Compound, System, Functional, Remark, Transition level above valence band of monolayer WS2 (+1/-1) [eV]
O dangling bond backed by one Hf near the amorphous HfO2/monolayer WS2 interface, at a depth of 2.0 Å in amorphous HfO2 from interface 1, HISS, one site in one model; the same calculation in HSE06 missed its lab check, 0.55